At the MS-PBEl level, Cu₂Ag [P6₃/mmc] shows a volume of 14 Å³/atom.